compound; case; functional; remark; partial-Hessian imaginary frequency (remaining host atoms fixed) [1/cm]; distance of the departing oxygen atom from the attacked aluminum atom [angstrom]; Al–Br distance (attacked atom to the molecule's Br) [angstrom]; interatomic distance between the reacting molecule's Br and the migrating H [angstrom]; interatomic distance between the departing O and the migrating H [angstrom]
Al2SiO5 glass; reaction Al-O + HBr → Al-Br + H-O of one molecule with one Al-O bond, for one 1.81 Å Al–O linkage taken as typical, its attacked Al having 4 bonds to O and its outgoing O bridging 3 Al at 110° and 115° to the linkage, computed at the transition state; r2SCAN+rVV10; "a learned potential made the glass; other bonds change too; the attacked bond doesn't fully break"; 579; 1.87; 3.23; 1.65; 1.37